Calculated properties

At the r2SCAN+rVV10//rev-vdW-DF2 level, Si₂H₆_ads → 2 SiH₃_ads on PtSi(011) (Si-term., b < a < c) (remark: not checked against measurements) shows a surface reaction energy ΔE, each adsorbate in its own cell of -1.85 eV.
According to scalar-relativistic MP2, the argon–chromium neutral-atom pair in isolation (classical trajectories on the repulsive branch of the lowest potential curve found, at the stated c.m. energy) (remark: not checked against measurements; less sure, as one determinant describes the pair poorly) has a σm at 100 eV of 3.27 Å², a σm at 300 eV of 1.87 Å², a σm at 1000 eV of 0.942 Å² and a σm at 3000 eV of 0.435 Å².